compound; symmetry; functional; remark; result
alpha-MoB2; P6/mmm; GGA-PBEsol; -; "average DOS within approximately ±0.2 eV of the Fermi level 0.488 states/eV per atom; mean Fermi speed 6.478 10⁵ m/s"
β-Li3Sb; -; TPSS; doubtful: it includes the strain energy of another functional's geometry; formation energy per atom -0.7 eV atom⁻¹